Within DFT-r2SCAN, post-perovskite MgGeO3 (space group Cmcm) is found to have a magnetic moment of 0.00 μ_B/atom.

Y2SiTe (space group Cmcm) was studied in DFT-HSE06, where its magnetic moment equals 0.00 μ_B/atom.

Within r²SCANh, ZrCd4Ag8Si3S16 (space group I-4m2) is found to have a magnetic moment of 0.00 μ_B/atom.

Within r²SCAN+rVV10, CaCdGa (space group Pnma) is found to have a magnetic moment of 0.00 μ_B/atom.

V12Ca3SrO32 (space group C2/m) was studied in DFT-HSE06 (remark: the magnetic order is undecided), where its magnetic moment equals 0.08 μ_B/atom.

Ni3Cu2Se8 (space group R-3m) was studied in r²SCAN+rVV10, where its magnetic moment equals 0.00 μ_B/atom.

Within r²SCAN+U, Ru2BaO8 (space group C2/m) is found to have a magnetic moment of 0.00 μ_B/atom.

Within vdW-DF-cx, Bi2Sr3Te2S4 (space group R-3m) is found to have a magnetic moment of 0.00 μ_B/atom.

Pb4SeBr6 (space group Cm) was studied in r²SCAN+rVV10, where its magnetic moment equals 0.00 μ_B/atom.

In15ScCa8O32 (space group R-3m) was studied in r²SCANh, where its magnetic moment equals 0.00 μ_B/atom.

Within DFT-r2SCAN, Ti4N5 (space group I4/m) is found to have a magnetic moment of 0.00 μ_B/atom.

Within r²SCAN+rVV10, GaZnCdAgS4 (space group I-4) is found to have a magnetic moment of 0.00 μ_B/atom.